{"formula": "Li3VS4", "sg": "I-42m", "xc": "r2SCAN", "density [g/cm³]": 2.02, "energy relative to competing phases [meV per atom]": 17, "atomisation energy per atom [eV atom⁻¹]": 3.90}
{"formula": "hexagonal Mn5Si3", "xc": "r2SCAN", "maximum spin polarization of the current over all directions [%]": 0.0, "maximal altermagnetic spin-splitting energy [eV]": 0.00, "mean altermagnetic spin-splitting energy ⟨ΔE⟩ [eV]": 0.000, "energy of the lowest non-altermagnetic order relative to the lowest altermagnetic order [meV per magnetic atom]": -216.9}
{"formula": "AgF6MoNa", "sg": "P-31c", "xc": "r2SCAN+U", "density [g/cm³]": 4.26, "energy relative to competing phases [meV per atom]": 36}
{"formula": "AlBr3 (aluminium bromide)", "sg": "P21/c", "xc": "r2SCAN", "density [g/cm³]": 3.12, "energy relative to competing phases [meV per atom]": -336, "atomisation energy per atom [eV atom⁻¹]": 3.15, "expt.": "density = 3.2 g/cm³ (monoclinic, 298 K), cohesive energy = 2.95 eV per atom (heats of formation)"}
{"formula": "GaAl3O6", "sg": "R3", "xc": "PBE", "shear modulus G [GPa]": 127, "tensile modulus [GPa]": 320}
{"formula": "Na2O12P4Pb", "sg": "I4/mcm", "xc": "DD-r2SCANH with spin-orbit coupling", "theoretical energy band gap [eV]": 8.06}
{"formula": "NbTeSe", "sg": "P3m1", "xc": "r2SCAN+D4", "density [g/cm³]": 6.69, "energy relative to competing phases [meV per atom]": 50, "electronic density of states at the Fermi level N(EF) [per eV per atom]": 0.72}
{"formula": "Hg3I2S2", "sg": "Imma", "xc": "HSEsol", "theoretical energy band gap [eV]": 2.35, "expt.": "band gap = 2.25 eV (indirect)"}
{"formula": "Au2HgSe2", "sg": "P21/m", "xc": "r2SCAN+rVV10", "density [g/cm³]": 9.57, "atomisation energy per atom [eV atom⁻¹]": 2.86}
{"formula": "FNi2O4V", "sg": "I41/amd", "xc": "r2SCAN+U", "energy by which FM order is favored over the best competing order [meV per magnetic atom]": -16}
{"formula": "Y3Co2In4", "sg": "P-6", "xc": "r2SCAN", "magnetic moment [Bohr magnetons per atom]": 0.10}
{"formula": "LiSiBO4", "sg": "Pc", "xc": "r2SCAN", "heat of formation [eV atom⁻¹]": -2.77}
{"formula": "Cs2NaInBr6", "sg": "Fm-3m", "xc": "r2SCAN", "magnetic moment [Bohr magnetons per atom]": 0.00}
{"formula": "Cr2Cs2PtS4", "sg": "Cmme", "xc": "PBE", "maximum on-site magnetic moment [Bohr magnetons]": 2.95, "μ_0M_s [T]": 0.00, "energy by which FM order is favored over the best competing order [meV per magnetic atom]": -217.6}
{"formula": "CoMnN4Si2", "sg": "P21", "xc": "r2SCAN", "theoretical energy band gap [eV]": 1.48}
{"formula": "BaLiP7", "sg": "P-1", "xc": "r2SCAN", "heat of formation [eV atom⁻¹]": -0.50}